DFT results

* bare TiSi2 (001) substrate (C54 phase), Cl atom (in Cl3Mo; bonded to Mo) of reacted MoCl5 (split into Cl3Mo (on Si and Ti) and 2 × Cl (on Ti)), coverage 0.64 per nm²: PBEsol ΔSCF on r2SCAN+rVV10 geometries (remark: not checked against measurements; the thin slab distorts; the surface is metastable, as it has a lower form; may be in another magnetic state; other products may be lower) BE(Cl 2p3/2) + Φ(adsorbate-free surface) − BE(Cl 2p3/2, Cl bonded to H in HCl gas) -6.04 eV
* self-trapped holes (a peroxide at charge +2) in amorphous In-Ga-Zn oxide (In:Ga:Zn = 4:1:1), on atoms within a few Å of an O site at the top of the valence band, originally bonded to Ga at 1.83 Å, Zn at 1.94 Å, Zn at 2.10 Å, In at 2.17 Å: r2SCAN (remark: a learned potential made the glass; not checked against measurements, and a related check on crystals missed; a single hole may be bound too weakly; one site in one model) (2+/+) double donor level below the conduction band 0.99 eV, (2+/+) double donor level above the valence band 0.16 eV
* amorphous In-Ga-Zn oxide (In:Ga:Zn = 10:1:1), O atom (of those within 4 Å) whose 1s level changes most at an O vacancy (charge +2): r2SCAN ΔSCF (remark: not checked against measurements; a learned potential made the glass; without the cell's charged background, about 0.2 eV higher per unit of positive charge; some sites aren't minima in HSE06; some sites include a lasting rearrangement of the glass) avg. ΔBE(O 1s) (33 sites, vs. mean O BE of the defect-free film) 0.28 eV, O 1s core-level binding energy shift relative to the O average in the defect-free film (minimum over 33 sites) -1.05 eV, O 1s core-level shift (CLS) from the mean O 1s BE of the defect-free film, maximum across 33 sites 1.12 eV, site-averaged O 1s CLS in 2 In + 1 Ga + 1 Zn coordination (3 sites, site BE minus mean O BE in the defect-free film) 0.44 eV, average O 1s binding energy shift of the 6 O atoms coordinated by 3 In, with respect to the O average in the defect-free film 0.09 eV, O 1s core-level binding energy shift relative to the O average in the defect-free film, averaged over the 8 sites bonded to 3 In and 1 Zn 0.36 eV
* reaction Ru(tmm)* → Ru(CH2C(CH)CH2)* + H* on Al/Ru-terminated RuAl(110), tmm: trimethylenemethane: r2SCAN+rVV10//rev-vdW-DF2 (remark: the same calculation in rev-vdW-DF2 missed its lab check; the slab's lower magnetic state isn't used) forward barrier Ea,fwd, referenced to the adsorbed reactant 0.29 eV
* Al(C2H5)3* → Al(C2H5)2* + C2H5* step on a mixed Al/Ni-terminated NiAl(110) slab carrying 3.2 co-adsorbed C2H5 per nm² beforehand, 0.94 nm² cell: harmonic transition-state theory on r2SCAN+rVV10//rev-vdW-DF2 (remark: the same calculation in rev-vdW-DF2 missed its lab check on clean surfaces' barriers; the saddle has no imaginary mode on a rigid slab; any barrier to entering the layer is left out; may be too fast, as any rise to the separated fragments isn't counted) log10 γ (reaction probability per gas-phase collision with the surface, no blocking by the layer, 300 °C) 0.0
* diamond cubic Si in Fd-3m, Bi on Si's site next to interstitial Cl, net spin 1 μB at charge +1 and 0 μB at charge 0: r2SCAN (remark: it has rearranged away from the named sites; one charge is never the lowest (negative U); the pair isn't bound at some charges; such values missed their lab check) structural relaxation energy of the q = +1 state from the atomic positions of the q = 0 state 0.11 eV, Huang–Rhys factor in charge state +1, starting from the geometry of charge state 0 12, ħω_eff, charge state q = +1, along the +1/0 configuration coordinate 9 meV, structural relaxation energy of the q = 0 state from the atomic positions of the q = +1 state 0.11 eV, Huang–Rhys factor in charge state 0, starting from the geometry of charge state +1 12, ħω_eff, charge state q = 0, along the +1/0 configuration coordinate 9 meV
* the reaction MoH2Cp2* → MoHCp2* + H* on Mo(321) precovered with 10.8 NH per nm², 1.67 nm² cell: rev-vdW-DF2 (remark: this method missed its lab check on clean surfaces' barriers; a pose with a barely broken bond is lower; an adsorbed state may be short-lived; no saddle, as the path falls straight to the products) E_max(proposed path) − E(adsorbed reactant) 0.16 eV
* m-HfO2, barium atom occupying a hafnium lattice site neighboring a fluorine atom occupying an oxygen lattice site, on the O site with 3 Hf neighbours at a mean 2.08 Å, net spin 1 μB at charge 0 and 0 μB at charge -1: DD-r2SCAN (remark: one charge is never the lowest (negative U); such values missed their lab check) vertical emission energy for recombination of a conduction band electron with the defect in charge state 0 3.05 eV, vertical optical transition energy for electron ionization at q = -1 6.06 eV
* Ta2C in P-3m1, #164, vacancy-mediated iron diffusion, on Ta's site, paired with a vacancy of Ta: optB86b-vdW on r2SCAN geometries (remark: not checked against measurements; activation energies built on it missed their lab check) activation energy for migration within the (001) plane 2.77 eV, upper bound on the 3D migration barrier 4.27 eV, energy of the highest solute–vacancy exchange transition state above the lowest-energy solute–vacancy pair 2.60 eV
* F occupying the oxygen site in amorphous 2:1:1 In-Ga-Zn oxide, mean over sites: HISS (remark: a learned potential made the glass; not checked against measurements) Fermi level, counted upwards from the conduction band minimum, at which the ion takes two electrons and parts into a neutral O vacancy and a distant ion (charge +1) 0.41 eV
* C_O-H complex near the amorphous Al2O3/bixbyite In2O3(001) interface, 2.5 Å into the bixbyite In2O3 from interface 1: r2SCAN (remark: one site in one model; one charge is only metastable; the passivant doesn't stay bonded at the defect; includes a wider rearrangement of the stack; its depth differs with its charge; the same calculation in HSE06 missed its lab check) +5/+4 transition level above the VBM of bixbyite In2O3 1.99 eV, +3/+2 transition level above the VBM of bixbyite In2O3 2.99 eV, +3/-1 transition level above the VBM of bixbyite In2O3 2.01 eV
* C in Fd-3m, #227, tin at a substitutional site neighboring a carbon vacancy, charge +1, spin 1/2, about C2h symmetry, nucleus: C with 4 C at 1.51 to 1.56 Å, 1.51 Å from the atom with the most spin, mean of 4 alike: HSE06 A(¹³C) principal value (smallest in magnitude) -6.03 MHz, A(¹³C) principal value (second largest in magnitude) -10.3 MHz, ¹³C hyperfine tensor eigenvalue with the largest absolute value -10.8 MHz, part of the ¹³C hyperfine constant a_iso due to core-electron spin polarization -0.35 MHz
* Ta(CH3)2(NH2)Cl2 + NH3 → Ta(CH3)(NH2)2Cl2 + CH4 (gas-phase protonolysis): ωB97M-V//ωB97X-D3(BJ) κ_Eckart (highest TS, 100 °C) 4.5, κ_Eckart (highest TS, 200 °C) 2.4, κ_Eckart (highest TS, 300 °C) 1.8, κ_Eckart (highest TS, 400 °C) 1.5
* bixbyite In2O3 in Ia-3, #206, silver atom occupying an indium lattice site, on the In site with 6 O neighbours at a mean 2.19 Å, net spin 1 μB at charge +1 and 0 μB at charge 0, in a metastable form at charge +1: HSE06 (remark: the host also self-traps holes; such barriers missed their lab check, and real ones can be far lower) hole capture barrier from Marcus theory (initial charge state 0) 0.00 eV
* amorphous oxide with a metal composition of In:Ga:Zn = 1:2:1, O atom (bonded to 1 In and 2 Ga; 3.09 Å from the defect) at an O vacancy (charge 0; the missing O was bonded to 2 In and 1 Ga; nearest metals Zn at 1.5 Å, Ga at 1.8 Å, In at 2.2 Å, In at 2.4 Å and In at 3.7 Å): r2SCAN (remark: such values missed their lab check; a learned potential made the glass) C_Q(¹⁷O) 5.80 MHz, ηQ 0.65
* complex of one nitrogen vacancy and 2 fluorine atoms near the interface of SiO2 on the polar surfaces of GaN, 1.3 Å into the GaN from interface 1, the Ga face, (0001), of GaN against SiO2: r2SCAN (remark: one site in one model; the defect moves or rebonds away from this site; includes a wider rearrangement of the stack; a lower state of another sort isn't counted; its rebonding leaves an atom further out short of a bond; not checked against measurements) energy released on binding 2 free F atoms, EF = E_VBM of GaN 6.98 eV, Eb(2 F), free-atom reference, positive if bound, EF = E_VBM + Eg/2 of GaN 9.35 eV
* H/Ge(100)-(2×1) at 1 ML coverage (one H on each dimerized Ge), band of the antisymmetric C-H stretch of CH3 bonded to N (one mode per cell) at the reacting site after the step Ge-H* + Hf(NEtMe)4 → Ge-NEtMe* + HfH(NEtMe)3, 1.3 nm² cell: PBEsol (remark: the product may have lower forms) mean length of the bonds involved in the stretch 1.105 angstrom
* one Zr atom on free-standing monolayer 1T-HfS2 with one S vacancy in the upper face, where it lands from above: r2SCAN+rVV10 q_Bader(Zr) 0.91 e, Hirshfeld moment on Zr 0.00 μB, M_tot 0.0 μB, nearest-neighbor Zr–S distance 2.47 angstrom, nearest-neighbor Zr–Hf distance 2.98 angstrom
* encounter complex in the gas-phase protolytic reaction of Nb(NH2)Cl4 with NH3 yielding Nb(NH2)2Cl3 and HCl, singlet: ωB97M-V//ωB97X-D3(BJ) (remark: not checked against measurements) enthalpy minus the summed enthalpies of the isolated reactants, all at 298 K -88.0 kJ mol⁻¹
* Ag-doped Σ9 (221)[1-10] symmetric tilt grain boundary in fcc Rh, substituting for Rh, 4.62 solute atoms per nm²: PBEsol + Landauer transport (remark: the same calculation in r2SCAN missed its lab check on pure metals' clean boundaries; may not be converged) solute contribution to the specific grain boundary resistance 0.144 fΩ m², RA product 0.551 fΩ m², 1 − T̄ (T̄ = mean electron transmission probability) 55.3 %, Landauer conductance divided by cross-sectional area 1.003 ×10¹⁵ S/m²
* amorphous oxide with a metal composition of In:Ga:Zn = 2:3:1, O atom (neighbours Ga at 1.80 Å (which has 4 O), Zn at 1.98 Å (4 O), In at 2.09 Å (5 O); 2.94 Å from the defect) at interstitial H (charge -1; as H on metal; nearest metals In at 2.0 Å, In at 2.0 Å, Ga at 2.6 Å, Zn at 3.2 Å and In at 3.3 Å): LAK on r2SCAN geometries (remark: such values missed their lab check; a learned potential made the glass; usually not the lowest form at this charge) C_Q(¹⁷O) -4.82 MHz, ηQ 0.71
* bare r-TiO2(110) (rutile phase), surface Ti atom (bonded to 5 O, and to O of the adsorbate; 1.3 Å below the adsorbate-free surface's top heavy atom) beside reacted MoO2Cl2 (split into ClMoO2 (on O and Ti) and Cl (on Ti)), coverage 0.87 per nm²: r2SCAN on r2SCAN+rVV10 geometries (remark: other products may be lower) initial-state Bader charge of Ti (no core hole) 2.34 e, net Bader charge of the core-ionized titanium atom, core-hole charge included 2.12 e
* amorphous ternary oxide containing gallium and zinc in a mole ratio of 1 to 5, O atom (bonded to 1 Ga and 3 Zn; 2.82 Å from the defect) at an O vacancy holding two H (charge +2; as one H on metal and a hydroxyl; the missing O was bonded to 2 Ga and 1 Zn; nearest metals Ga at 1.7 Å, Zn at 2.0 Å, Ga at 2.9 Å, Zn at 3.0 Å and Ga at 3.3 Å): r2SCAN (remark: not checked against measurements; a learned potential made the glass; without the cell's charged background, about 0.2 eV higher per unit of positive charge; with the core hole its sign may differ) initial-state oxygen 1s core-electron binding energy minus its mean value in the film without defects 0.64 eV, O 1s binding energy shift in the initial-state approximation, relative to the same atom without the defect 0.04 eV
* 4H-SiC in P6_3mc, #186, vanadium atom occupying a silicon lattice site neighboring interstitial hydrogen, on the quasi-cubic site of Si, net spin 1 μB at charge +1 and 2 μB at charge 0: HISS (remark: such values missed their lab check) emission bandwidth at 0 K for electron capture by a center of charge +1 0.36 eV, full width at half maximum of the emission band at 0 K for hole capture at charge 0 0.33 eV
* HfF4(100) surface with one added formula unit of HfF4, reaction Hf* + 4 F* + 3 SiH4(g) → HfH3F(g) + 3 SiH3F(g) at the added Hf atom (originally bonded to 6 F), 1.52 nm² cell: rev-vdW-DF2//r2SCAN+rVV10 (remark: r2SCAN+rVV10 missed its lab check on which materials etch) net reaction energy per atom removed 4.91 eV
* lutetium-doped tetragonal Hf0.5Zr0.5O2 (space group P42/nmc) with Lu on 6.25% of its cation sites and compensating vacancies on 1.56% of its O sites, clamped to the polar phase's (111) plane at -2% biaxial strain, in its own lowest orientation, one quasi-random Hf15Zr15Lu2O63 cell: LDA (remark: the same calculation in r2SCAN+rVV10 missed its lab check; the tetragonal cell is distorted, and is tetragonal only on average) energy referenced to the polar Pca21 film -10.1 meV per formula unit
* reaction Ni(dmap)2* → Ni(dmap)* + dmap* on Ni/Si-terminated NiSi(111) precovered with 10.4 O per nm², 1.54 nm² cell, dmap: 1-dimethylamino-2-propoxide: RPBE//rev-vdW-DF2 (remark: this method puts whole depositions too far uphill; the surface itself rearranges; the layer rearranges into a lower form than its reference; an adsorbed state may be short-lived; the layer has a lower arrangement that the search missed; may include a further rebuilding of the surface) energy of reaction with all species adsorbed separately -2.65 eV
* Si on Al's site near the interface of amorphous Al2O3 on amorphous InGaZn4O7, 0.5 Å into the amorphous Al2O3 from interface 1, at a site bonded to 5 O: TASK (remark: one site in one model; shallow levels aren't counted) charge state stable throughout the band gap of amorphous InGaZn4O7 1 e
* ScAl in Pm-3m, #221, vacancy-mediated cobalt diffusion, on Sc's site, paired with a vacancy of Sc: RPBE on r2SCAN geometries (remark: not checked against measurements; the whole cell distorts, so it may depend on the cell's size; activation energies built on it missed their lab check) migration energy for three-dimensional diffusion 1.30 eV, energy of the highest solute–vacancy exchange transition state above the lowest-energy solute–vacancy pair 1.30 eV
* TS3 of the aqueous Si(NH2)2(OH)-NHSiH3 + HF2⁻ reaction (Si–N cleavage, cluster model of SiN_x), 1 further explicit water, etchant at 1 mol/L, associative path; at this point: H transfer: B3LYP-D4/C-PCM length of the Si–N bond to the leaving group 1.846 angstrom, imaginary frequency (absolute value) 306 cm^-1
* gaseous MnCp(CO)2(OH2)⁻, doublet, in loosely held pieces, anion of: aquadicarbonyl(cyclopentadienyl)manganese: ωB97X-D3(BJ) shortest Mn–C interatomic distance 1.755 angstrom
* amorphous oxide with a metal composition of In:Ga:Zn = 3:2:1, In atom (bonded to 5 O; to 6 O without the defect; 2.36 Å from the defect) at an O vacancy (charge 0; the missing O was bonded to 3 In and 1 Ga; nearest metals In at 1.9 Å, In at 2.1 Å, In at 2.4 Å, Ga at 2.4 Å and Ga at 3.7 Å): HSE06 on r2SCAN geometries (remark: such values missed their lab check, which had only other elements; a learned potential made the glass; it may ionize in a larger cell) ¹¹⁵In nuclear quadrupole coupling constant (C_Q) 244 MHz